Computed values

formula  symmetry  system  method  result
C8H18N2Te4  C2/m  under biaxial strain of -0.75% in the (100) plane  r2SCAN+D3(BJ)  electron band mass 1.34 mₑ
CsCl-type CaTe  -  -  HSE  calculated minimum vertical band gap 0.405 eV
Ca2CdPSb  Cmc21  +1% uniaxial strain along [100]  GGA-PBEsol  volume 26.0 Å³/atom
ordered GaTe0.5Se0.25S0.25  Pm  uniaxially strained by -1% along [010]  r2SCAN+D3(BJ)  strain energy per atom 0.769 meV atom⁻¹; longitudinal stress in uniaxial tension (+) or compression (−) -0.816 GPa